Calculated properties

Q: What does HSE give for Sb replacing Ge (Sb(Ge)) in Sc2MgGeO6 (R3, no. 146) (doped with 14.3% antimony)?
A: The lattice constant a is 5.194 Å, the lattice constant c is 13.81 Å, the mean distance from the doped site to its 6 nearest neighbours is 2.099 Å and the change in volume per atom is 1.733 %.

Task: estimate the PBEsol+DMFT result for the cobalt nickel indium antimonide CoNi2InSb (P-6m2, no. 187).
Answer: largest lasting moment of a d shell in the paramagnet 0.215 μB and largest instantaneous moment of a d shell 1.341 μB